First-principles data

MS-B86bl predicts that TaPt₂Pd [Pmmn] (-0.8% equibiaxial strain in (001)) has a density of states within about 0.2 eV of the Fermi energy of 0.425 states/eV per atom. MACE-MPA-0 (machine-learned potential) gives Ag₂Se₃ [Fdd2] a K0 of 27 GPa. M06-SX gives SnSb₂O₆ [C2/c] (-2.4% equibiaxial strain in (001)) a calculated minimum direct band gap of 0.813 eV. evGW0@PBEsol gives C₉H₇N₅ [P-1] (at 1.5 GPa) a calculated energy band gap of 6.16 eV.